First-principles data

Within HSE12, the (10-10) surface of MgSc2Hf in R-3m (5.5 Å film) is found to have a calculated energy gap of 0.00 eV.

Within LDA (VWN), the Co_Pd defect (next to 2 Au and 10 Pd) in AuPd7 in Fm-3m, no. 225 (doped with 14.3% cobalt) is found to have a mean density of states in a window of roughly ±0.4 eV centred on EF of 1.460 states/eV per atom and a largest atomic spin magnetic moment of 2.155 Bohr magnetons.

Within WC, Nb2VGe6 in C222 (remark: doubtful: it includes the strain energy of another functional's geometry) is found to have a ΔEf of -0.37 eV per atom.

Within PET-MAD-S 1.6 (machine-learned potential), a (100) slab of Ga2PdLaSi in Imm2, no. 44 (12.5 Å thick layer) is found to have an E_surf of 1.12 J m-2.

The (11-20) surface of SrHfP2 in R3m (5.7 Å film) was studied in LDA (remark: doubtful: the gap is so narrow that the bands may be crossed or inverted), where its calculated Eg^dir equals 0.185 eV.

AgLuFr2Br6 in I4/mmm, no. 139 was studied in PBEsol, where its calculated largest spacing between adjacent energy levels near the Fermi level equals 2.763 eV and its calculated energy of the lowest unoccupied state relative to the highest occupied state equals 2.763 eV.

MoK3O3F3 in R3, no. 146 was studied in r²SCAN, where its ΔEf equals -2.68 eV per atom.

A (100) slab of SnAu3Pd4 in I4/mmm, no. 139 (8.4 Å thick layer) was studied in r²SCAN, where its work function φ equals 4.96 eV.

A (110) slab of CrNb in Pm-3m, no. 221 (6.5 Å thick layer) was studied in rVV10, where its magnetic moment equals 0.49 μB/atom.

Within rVV10, the Cl_S defect (site 2 of 4) in MoTaS2Te2 in P3m1, no. 156 (1 in every 12 substituted) (remark: doubtful) is found to have a net μ_spin per cell of 0.179 Bohr magnetons.

The Fe_Ni defect in Ni2MgP2 in I4/mmm, no. 139 (1 in every 10 substituted) was studied in r²SCAN, where its cell length a equals 3.814 angstrom, its c lattice constant equals 8.980 angstrom, its average distance from the dopant site to its 4 nearest neighbors equals 2.189 angstrom and its per-atom volume change ΔV/V0 equals -0.336 %.

Within rVV10, Rh substituting for S (site 2 of 3) in TiS3 in P21/m (1 in 24) is found to have an energy of substitution of 1.72 eV.

Within PBEsol, the V_As (q = 0) defect (site 1 of 2) in B4PAs2Sb in R3m, no. 160 (vs. pure elements, 32 atoms/cell) (remark: doubtful: the cell, or its vacuum, may be too small for this result) is found to have an E_f of 4.18 eV.

A (100) slab of CuKO2 in Cmcm, no. 63 (4.5 Å thick layer) was studied in GAM, where its calculated Eg^dir equals 1.272 eV.

Within r2SCAN+SOC, a (100) slab of AlIn2As2Sb in I-4m2, no. 119 (6.5 Å thick layer) (remark: doubtful: it includes the strain energy of another functional's geometry) is found to have an E_surf of 0.61 J m-2.

Within r²SCAN, a (001) slab of VCsSe2 in C2/c, no. 15 (10.6 Å thick layer) is found to have an ionization energy of 3.97 eV.